DFT results

At the PBE+D3(BJ) level, Co3CrO8 (space group No. 166) shows a magnetic moment of 0.3 μB/atom.
In the lab, Co2B (I4/mcm) shows a saturation moment per atom of 0.507 μB (printed per 3d atom). At the DFT-PBEsol level, Co2B (space group I4/mcm) shows a magnetic moment of 0.6 μB/atom.
At the DFT-PBEsol level, the (110) facet of CoMn2Ni (space group No. 123) (8.1-Å-thick slab) shows a magnetic moment of 2.1 μB/atom.
According to DFT (r2SCAN), C2CrHf4N4Ti (space group No. 38) (remark: doubtful) has a magnetic moment of 0.2 μB/atom.
According to DFT-PBE, Co2FeNiPt4 (space group No. 115) has a magnetic moment of 1.0 μB/atom.
At the DFT (LDA) level, the (110) facet of As2FeKMn (space group No. 67) (7.3-Å-thick slab) shows a magnetic moment of 0.7 μB/atom.
At the DFT (LDA) level, the (101) facet of As2Fe2K (space group No. 139) (3.6-Å-thick slab) shows a magnetic moment of 0.9 μB/atom.
According to DFT-PBEsol, the (110) facet of Co2Fe5 (space group No. 12) (11.5-Å-thick slab) has a magnetic moment of 2.4 μB/atom.
According to DFT-PBEsol, the (110) surface of bcc Fe (space group Im-3m) (4.0 Å film) has a magnetic moment of 2.6 μB/atom.
According to DFT-PBE, EuMnO2 (space group No. 166) (remark: not the ground state) has a magnetic moment of 2.9 μB/atom.
At the DFT-PBEsol level, Cr4FeCoB4 (space group P4/m) shows a magnetic moment of 0.2 μB/atom.
According to DFT-PBE, the (010) surface of FeNiB2 (space group Amm2) (8.7 Å film) has a magnetic moment of 0.3 μB/atom.